{"compound": "monoclinic KHO", "space_group": "P2_1/c", "system": "neutral interstitial copper (Cu_{i}), 24-atom cell", "method": "PBEsol", "remark": "doubtful: the cell isn't fully relaxed", "net spin moment of the cell [μB]": 0.958, "largest spin moment on one atom [μB]": 0.130}